compound, symmetry, case, theory, remark, substitution energy [eV]
Ta2GaC MAX phase, P63/mmc, "Ag substituting for Ta, 1 in 16", MACE-MPA-0 (machine-learned potential), -, 2.86
hexagonal lithium potassium sulphate, -, "chlorine-for-oxygen substitution (2-fold site), site fraction 1/24", mBEEF, doubtful: it includes the strain energy of another functional's geometry, 3.45
orthorhombic Pd₃Se, #63, "bromine-for-selenium substitution, site fraction 1/8", GGA-PBEsol, -, 1.21
tetragonal Ga₂SnBi₂, #139, "antimony-for-bismuth substitution, site fraction 1/10", HSE, doubtful: it includes the strain energy of another functional's geometry, 0.07
triclinic Hf₃Ni₄As₄, #1, "silicon-for-arsenic substitution (site 1 of 4), site fraction 1/12", GGA-PBEsol, -, 0.28
In2Ga2S3Te3, -, "Se substituting for S (site 1 of 3) in a sheet, 1 in 6", SCAN+rVV10, doubtful: it includes the strain energy of another functional's geometry, 0.21
orthorhombic Ti₃SiO, #63, "nitrogen-for-oxygen substitution, site fraction 1/6", SevenNet-0 (machine-learned potential), -, 1.27
monoclinic AgCd₂GaS₂Se₂, #6, "germanium-for-gallium substitution, site fraction 1/4", r²SCAN, -, 1.00
rhombohedral Sn₂Ge₂STe₃, #160, "aluminum-for-tin substitution (3-fold site), site fraction 1/8", GGA-PBEsol, -, -0.18
cubic BeZn₃Te₄, #215, "gallium-for-zinc substitution, site fraction 1/12", SevenNet-0 (machine-learned potential), -, 0.14
trigonal Bi₄As₂Se₃, #164, "germanium-for-arsenic substitution, site fraction 1/8", rev-vdW-DF2, doubtful, 0.88
Sr2PtNi3Ge4, C222, "Zn substituting for Ni (4-fold site), 1 in 9", GGA-PBEsol, -, 0.17